NbW3S4Se4 (P-6m2) (-3% biaxial strain in the (0001) plane, other dimensions held) was studied in GFN1-xTB (tight binding), where its density of states within about 0.4 eV of the Fermi energy equals 0.474 states/eV per atom.
Within DFT-LDA, Ta$_2$CoAl$_3$ (P6$_3$/mmc) is found to have a density of states within about 0.4 eV of the Fermi energy of 0.696 states/eV per atom.
Within r²SCAN+D3(BJ), Zr$_2$SnTiTe$_8$ (C2/m) (+3% biaxial strain in the (001) plane) is found to have a density of states within about 0.4 eV of the Fermi energy of 0.398 states/eV per atom and an avg. in-plane stress (+ = tension) of 1.983 GPa.
Within DFT (PBEsol), ordered FeAl$_{1.5}$Ga$_{0.5}$ (Fd$\bar{3}$m) (on the lattice of Fe2Al3Si) is found to have a density of states within about 0.4 eV of the Fermi energy of 0.648 states/eV per atom.
W$_3$GaC$_2$ (P6$_3$/mmc) (at 8 GPa) was studied in HSE06 hybrid DFT, where its density of states within about 0.4 eV of the Fermi energy equals 0.465 states/eV per atom.
Within DFT-LDA, In5GaTe8 (I-4) (at 2 GPa) is found to have a density of states within about 0.4 eV of the Fermi energy of 0.269 states/eV per atom.
Within rVV10, Hf2S3Se (R3m) (on the lattice of Mo2S3Se) is found to have a density of states within about 0.4 eV of the Fermi energy of 0.497 states/eV per atom.
Within r²SCAN+D3(BJ), Zr$_2$NbReS$_8$ (Imm2) (+0.75% uniaxial strain along [001]) is found to have a density of states within about 0.4 eV of the Fermi energy of 0.291 states/eV per atom, a ΔE vs. the undeformed cell of 0.466 meV atom⁻¹ and a uniaxial normal stress (compression negative) of 1.039 GPa.
Within DFT (PBEsol), Ba$_2$Mg$_6$PbSi$_2$ (Cm) (on the lattice of Ba2Mg6Si2Ge) is found to have a density of states within about 0.4 eV of the Fermi energy of 0.398 states/eV per atom.
CrNbCN (P4/mmm) (+2.4% biaxial strain in the (001) plane, other dimensions held) was studied in DFT (PBEsol), where its density of states within about 0.4 eV of the Fermi energy equals 0.377 states/eV per atom, its max. atomic spin moment m$_s$ equals 2.471 Bohr magnetons, its ΔE vs. the undeformed cell equals 21.50 meV atom⁻¹ and its avg. in-plane stress (+ = tension) equals 13.90 GPa.
Within DFT (PBEsol), SrCr4Se8 (R-3m) (spins ferromagnetic) is found to have a density of states within about 0.4 eV of the Fermi energy of 0.527 states/eV per atom, a spin polarization ratio near the Fermi energy of 85.36 % and a max. atomic spin moment m$_s$ of 2.723 Bohr magnetons.
MgGd3O (R-3m) was studied in r2SCAN meta-GGA, where its density of states within about 0.4 eV of the Fermi energy equals 0.767 states/eV per atom, its modulus of rigidity (Hill average) equals 41.52 GPa, its Hill Young's modulus E$_H$ equals 103.4 GPa, its stiffness matrix element C11 equals 124.8 GPa, its stiffness matrix element C12 equals 41.23 GPa and its stiffness matrix element C13 equals 38.32 GPa.
YLu$_5$Ru$_4$Ni$_2$ (I4/mmm) (at 4.5 GPa) was studied in r2SCAN meta-GGA, where its density of states within about 0.4 eV of the Fermi energy equals 0.459 states/eV per atom.
ordered Sn$_{0.5625}$Si$_{0.4375}$ (P3m1) (+0.75% biaxial strain in the (0001) plane) was studied in TASK, where its density of states within about 0.4 eV of the Fermi energy equals 0.101 states/eV per atom.
Within DFT-LDA, CoPd$_2$NiGe$_8$ (C2) is found to have a density of states within about 0.4 eV of the Fermi energy of 0.368 states/eV per atom.
Within vdW-DF-cx, TaNb$_2$Si$_6$ (C222) is found to have a density of states within about 0.4 eV of the Fermi energy of 0.313 states/eV per atom.